DFT results

C1 Hf2 N2 Ti1 [P-3m1, no. 164]
functional: r2SCAN
N(E) within ~0.4 eV of EF: 0.324 states/eV per atom

HfTa2TiO8 [Cm]
functional: AM05
N(E) within ~0.4 eV of EF: 0.280 states/eV per atom

ordered GeSe0.25S0.25Te0.5, two-dimensional (2D) nanosheet
functional: LDA
remark: doubtful: it includes the strain energy of another functional's geometry
E_f: -0.04 eV per atom

Co2NiAg [P4mm], (110) surface, 3.7 Å film
functional: AM05
remark: doubtful: it includes the strain energy of another functional's geometry
specific surface energy: 2.32 J/m²